| crystal | symmetry | case | theory | remark | result |
|---|---|---|---|---|---|
| hexagonal GaN | - | N interstitial (N_{i}), charge -1, Cs symmetry | r2SCAN meta-GGA | - | d(N–N) at the defect 1.449 Å; net spin magnetic moment 0 μB |
| clean TiN(100) surface | - | N atom (in N2; bonded to N, and to Ti of the surface) of reacted N2O (split into N2 (on Ti) and O (on Ti)), coverage 0.86 per nm² | r2SCAN+rVV10 | other products may be lower | bond distance R(N–N) 1.10 Å; N–Ti bond length to the surface 2.21 Å; height above the topmost non-hydrogen atom of the adsorbate-free surface 2.1 Å |
| α-Al2O3 | R-3c | substitutional N on the O site neighboring substitutional N on the O site (N_{O}–N_{O}), charge +2, C1 symmetry | HSE06 at r2SCAN's lattice | - | d(N–N) at the defect 1.279 Å |